Compound	Symmetry	System	Method	Remark	Result
the reaction SiIN(C(CH3)(NCH3))(CH3)* → Me-amd* + SiI* on Ni/Si-terminated NiSi(111)	-	Me-amd: N,N'-dimethylacetamidinate	rev-vdW-DF2	the surface itself rearranges; a lower path, on which other bonds change too, may exist	N-Si distance in the transition state (breaking bond) 2.27 Å; magnitude of the transition state's imaginary frequency (rigid slab) 124 cm-1; net Bader charge on the adsorbate in the transition state -0.59 e; zero-point correction to the forward barrier -0.01 eV
gas-phase dissociative electron attachment e⁻ + InH(OMe) → In(OMe) + H⁻	-	-	ωB97M-V//ωB97X-D3(BJ)	not checked against measurements	thermochemical threshold energy at 0 K 0.13 eV
bare copper(111)	-	RuO4 adsorbed on a full inhibitor layer of 1,2,4-triazole (bound by triazole → C2H2N3* + ½ H2; 5.4 per nm²), less one molecule per cell,, 1.48 nm² cell, gas at 10 Pa	transition-state theory on r2SCAN+rVV10	not checked against measurements; the inhibitors move aside, over an unknown barrier; with estimated vibrations	log10 of the equilibrium fractional coverage by the intact molecule, ignoring reactions (250 °C) 0.0
polar o-ZrO$_2$ with 3.12% of the cations replaced by Te	-	stress-free, one quasi-random Zr31TeO64 cell	DFT (PBEsol)	not checked against measurements	mean optical permittivity 5.61
an isolated pair of neutral K and Pd atoms	-	lowest electronic state found, classical scattering by the repulsive part of the potential, K striking Pd at rest, by laboratory energy	scalar-relativistic r2SCAN	not checked against measurements	nuclear stopping cross section (at 137 eV) 209 eV Å²; nuclear stopping cross section (at 410 eV) 391 eV Å²; nuclear stopping cross section (at 1367 eV) 714 eV Å²; nuclear stopping cross section (at 4102 eV) 1060 eV Å²
an extra Ru atom in hydrogenated amorphous carbon (a-C:H) with 36% H	-	charge 0, mean over cells' lowest sites	r2SCAN meta-GGA	the glass is a bond-switching model	Bader charge of Ru 0.60 e; net spin moment 0 μB
TaC	Fm$\bar{3}$m, No. 225	oxygen interstitial defect (O$_{i}$), most stable site, O next to 1 C	r2SCAN meta-GGA	-	shortest O-C distance 1.37 Å; distance of O from the nearest ideal C site 0.94 Å
InAs:Ge (F-43m, N_Ge = 5.6×10²⁰ cm⁻³, 3.12% of In sites)	-	periodic array of neutral dopants, at the undoped r2SCAN+rVV10 lattice, site symmetry -43m	r2SCAN meta-GGA	not checked against measurements	mean nearest-neighbor distance of Ge 2.523 Å; displacement of Ge from the lattice site 0.00 Å; mean nearest-neighbor distance of the replaced atom in the undoped host 2.634 Å
wurtzite ZnO	P63mc	Ni on Zn's site, charge +1, spin 3/2, about C3v symmetry, nucleus: Zn with 4 O at 1.96 to 2.03 Å, 3.22 Å from the atom with the most spin, mean of 3 alike	r2SCAN on HSE06 geometries	-	quadrupole coupling eQVzz/h of ⁶⁷Zn 10.2 MHz; net spin on the atom (in its Voronoi cell) 0.006 electrons
organosilicate glass (SiCOH) with CH2 as a quarter of its bridges (modelled as Si32C16O48H32)	-	reaction Si-O + HBr → Si-Br + H-O of one molecule with one Si-O bond, lowest found in a search over such bonds	r2SCAN on r2SCAN+rVV10 geometries	barely checked against measurements; the glass is a bond-switching model; probably about 0.2 eV too low, to judge by coupled cluster on molecules; the attacked bond doesn't fully break	transition-state energy (relative to the free gas and the empty glass) 1.12 eV
polar orthorhombic (Pca21) HfO2 with Sr on 3.12% of the cation sites and compensating vacancies on 1.56% of the O sites	-	(111) film at -3% biaxial strain, one quasi-random Hf31SrO63 cell, uniform polarization reversal with the polar and spacer layers swapping roles	r2SCAN meta-GGA	the same calculation in r2SCAN+rVV10 missed its lab check; real films switch at far lower fields	intrinsic coercive field from the path's steepest slope (forward) 13.5 MV/cm; intrinsic coercive field from the path's steepest slope (backward) 17.1 MV/cm
InGaZnO$_4$ quenched into the amorphous state at 3 K ps⁻¹	-	O atom (bonded to 2 In and 1 Ga; 3.74 Å from the defect) at interstitial H (charge +1; as a hydroxyl; nearest metals In at 2.3 Å, Zn at 2.4 Å, Zn at 2.4 Å, Ga at 2.7 Å and In at 2.8 Å)	r2SCAN meta-GGA	such values missed their lab check; a learned potential made the glass; includes a lasting rearrangement of the glass	quadrupole coupling C_Q of ¹⁷O 3.97 MHz; field-gradient asymmetry η 0.39
single H trapped at an O vacancy in amorphous In–Zn–O with an In:Zn cation ratio of 1:5	-	mean over sites	DD-PBE0 + transition-state theory with r2SCAN prefactors	a learned potential made the glass; not checked against measurements	log10 of the lowest-barrier hop's rate per second (charge +1, H moves among the metals, at 100 °C) -3.6; log10 of the lowest-barrier hop's rate per second (charge +1, H moves among the metals, at 250 °C) 1.2; log10 of the lowest-barrier hop's rate per second (charge +1, H moves among the metals, at 400 °C) 3.9
an isolated pair of neutral As and Ru atoms	-	lowest electronic state found, positive if the Ru end is positive	scalar-relativistic r2SCAN	-	dipole moment (0.7 Å apart) -2.70 D; dipole moment (0.8 Å apart) -1.67 D; dipole moment (0.9 Å apart) -1.07 D; dipole moment (1 Å apart) -0.22 D; dipole moment (1.1 Å apart) -2.93 D; dipole moment (1.2 Å apart) -2.15 D
the gas-phase dissociative ionization e⁻ + Ru(CO)4(PMe3) → Ru(CO)4⁺ + PMe3 + 2 e⁻	-	-	B2GP-PLYP-D3(BJ)//ωB97X-D3(BJ)	not checked against measurements	thermochemical threshold energy at 0 K 9.99 eV
gas-phase reaction SbBr$_3$⁻ → SbBr$_2$⁻ + Br	-	-	ωB97M-V//ωB97X-D3(BJ)	not checked against measurements; a ground state's spin is unsure	dissociation energy at 0 K 2.73 eV
H$_2$S adsorbed on an amorphous Si$_3$N$_4$ surface carrying 4.3 F and 4.3 NH per nm²	-	coverage 0.86 per nm², intact	r2SCAN+rVV10	one small patch, and a learned potential made the glass; the surface is metastable, as it has a lower form	deformation energy of the surface 0.03 eV; deformation energy of the adsorbate 0.00 eV; interaction energy of the deformed adsorbate and surface -0.45 eV; nonlocal dispersion term of the adsorption energy -0.13 eV; zero-point energy change on adsorption 0.06 eV; highest harmonic wavenumber of the adsorbate 2695 cm-1
Si-I	-	zinc–carbon complex (Zn$_{Si}$–C$_{Si}$), charge -1, spin 1/2, about Cs symmetry, nucleus: Zn with 1 C at 2.12 Å and 3 Si at 2.42 to 2.53 Å, part of the defect, 2.51 Å from the atom with the most spin	DD-PBE0 on HSE06 geometries	the isotropic part lacks core polarization	isotropic ⁶⁷Zn hyperfine coupling a -12.5 MHz; axial ⁶⁷Zn hyperfine coupling b (A∥ = a + 2b) 8.08 MHz
gas-phase dissociative electron attachment e⁻ + In(O)Me → InO⁻ + CH3	-	-	B2GP-PLYP-D3(BJ)//ωB97X-D3(BJ)	not checked against measurements	thermochemical threshold energy at 0 K -0.07 eV
3C-SiC (F-43m) containing 1.8×10²¹ cm⁻³ of substitutional Te_Si (3.7% of the Si sublattice)	-	periodic array of neutral dopants, at the undoped r2SCAN lattice, site symmetry -43m, no spin-orbit coupling	r2SCAN meta-GGA	the same calculation in HSE06 missed its lab check; another form is close in energy, and other methods may prefer it	optical effective mass (undoped host with as many electrons in rigid bands) 0.424 m_e; unscreened plasma energy (undoped host with as many electrons in rigid bands) 3.41 eV
cleavage of hydrogen from surface-bound CH$_3$C(CH$_3$)N, with CH$_3$C(CH$_2$)N and H both staying adsorbed, on Al$_3$Ta(110) terminated by aluminum	-	-	harmonic transition-state theory on RPBE//rev-vdW-DF2	-	log10 of the forward rate constant in s⁻¹ (200 °C) -2.1; log10 of the forward rate constant in s⁻¹ (300 °C) 0.3; log10 of the forward rate constant in s⁻¹ (400 °C) 2.0; log10 of the backward rate constant in s⁻¹ (300 °C, per site at unit coverages) 9.5
one Br atom filling a single Al vacancy 2.2 Å beneath the Al/Ir-terminated (110) facet of IrAl	-	-	r2SCAN+rVV10 on rescaled rev-vdW-DF2 geometries	the same calculation in rev-vdW-DF2 missed its lab check on pure metals	substitution energy (Br taken from gaseous HBr minus ½ H2, Al returned to solid Al) 6.89 eV; segregation energy (from the like site 4.4 Å deep, negative if this site is favored) -1.12 eV
gas-phase reaction Zr(NEtMe)(OMe)3 → Zr(OMe)3 + NEtMe	-	-	a collision-limit estimate on PBE0-D3(BJ)	not checked against measurements	log10 of an upper bound on the high-pressure rate constant in s⁻¹ (200 °C) -17.0; log10 of an upper bound on the high-pressure rate constant in s⁻¹ (300 °C) -10.4; log10 of an upper bound on the high-pressure rate constant in s⁻¹ (400 °C) -5.8
pair of neutral Cu and Ta atoms in vacuum	-	lowest electronic state found, relative to the separate atoms	scalar-relativistic Hartree-Fock	not checked against measurements	interaction energy (0.35 Å apart) 7516.1 eV; interaction energy (0.4 Å apart) 5050.7 eV; interaction energy (0.45 Å apart) 3519.4 eV; interaction energy (0.5 Å apart) 2520.4 eV; interaction energy (0.6 Å apart) 1348.3 eV; interaction energy (0.7 Å apart) 728.2 eV
the reaction HCO* → CH* + O* on Ni-terminated δ-Ni2Si(100) (axes b < a < c)	-	-	optB88-vdW//rev-vdW-DF2	the same calculation in rev-vdW-DF2 missed its lab check	activation barrier from the adsorbed reactant 1.07 eV
the reaction Al(N(CH3)2)I* → Al(N(CH3)2)* + I* on Al-terminated Al3Ti(110)	-	-	harmonic transition-state theory on RPBE//rev-vdW-DF2	-	log10 of the forward rate constant in s⁻¹ (200 °C) 2.4; log10 of the forward rate constant in s⁻¹ (300 °C) 4.2; log10 of the forward rate constant in s⁻¹ (400 °C) 5.4; log10 of the backward rate constant in s⁻¹ (300 °C, per site at unit coverages) 10.5
organosilicate glass (SiCOH) with one methyl group to each Si (modelled as Si22C22O33H66)	-	reaction Si-CH3 + H2 → Si-H + CH4 of one molecule with one Si-CH3 bond, at one 1.85 Å bond picked for a low transition state, with the attacked Si bonded to 2 O and 2 C, and the leaving C to 3 H and 1 Si at angles of 111°, 111° and 113° to the bond	r2SCAN+rVV10	barely checked against measurements; the glass is a bond-switching model; other bonds change too; probably about 0.2 eV too low, to judge by coupled cluster on molecules	transition-state energy (relative to the free gas and the empty glass) 2.82 eV; activation barrier (from the molecule's lowest state beside the bond) 2.90 eV
initially unpassivated rhodium (100) surface with oxygen adsorbed to an areal density of 0.9 atoms/nm²	-	1.15 nm² cell	r2SCAN+rVV10	its electronic state is in doubt	number of broken back bonds in the cell 0.0
hydroxylated (001) surface of monoclinic HfO$_2$, bearing 7.6 bridging OH groups per square nanometre	-	reaction O-H* + Ti(OiPr)4 → O-Ti(OiPr)3* + iPrOH (first ligand exchange), 1.06 nm² cell	HSE06-D3(BJ)//r2SCAN+rVV10	not checked against measurements	adsorption energy before reaction (negative if bound) -2.66 eV; reaction energy (from the separated reactants to the separated products) -2.21 eV; reaction energy (from the separated reactants to the separated products, at the best site found) -2.56 eV; reaction energy (from the separated reactants to the adsorbed products, before desorption) -2.78 eV; desorption energy of the gaseous product 0.58 eV
wurtzite AlN with Sc on 50% of the cation sites	-	(0001) film at 0% biaxial strain, one quasi-random Al24Sc24N48 cell, lowest unconstrained path found for polarization reversal in 48 formula units	r2SCAN+rVV10	-	volume per cation site (at the transition state) 23.51 Å³; c/a ratio (at the transition state) 1.400; calculated band gap (at the transition state) 2.06 eV
non-crystalline Ga-Zn oxide of metal composition Ga:Zn = 1:1	-	O atom (bonded to 1 Ga and 3 Zn; 2.93 Å from the defect) at an O vacancy (charge 0; the missing O was bonded to 2 Ga and 2 Zn; nearest metals Ga at 1.4 Å, Ga at 1.6 Å, Zn at 2.3 Å, Zn at 2.8 Å and Zn at 2.9 Å)	LAK on r2SCAN geometries	such values missed their lab check; a learned potential made the glass	quadrupole coupling C_Q of ¹⁷O -1.96 MHz
decomposition of adsorbed CCHCHC(C)C to adsorbed CCHCHCC and adsorbed atomic carbon on the Ru(0001) surface	-	-	harmonic transition-state theory on r2SCAN+rVV10//rev-vdW-DF2	the same calculation in rev-vdW-DF2 missed its lab check on barriers	log10 of the forward rate constant in s⁻¹ (200 °C) 3.8; log10 of the forward rate constant in s⁻¹ (300 °C) 5.5; log10 of the forward rate constant in s⁻¹ (400 °C) 6.7; log10 of the backward rate constant in s⁻¹ (300 °C, per site at unit coverages) 1.5